DFT-r2SCAN run on gallium telluride (GaTe), atomically thin sheet, strained -0.75% along both in-plane axes finished: lowest optical phonon at the zone centre (negative if imaginary) = 46.70 cm⁻¹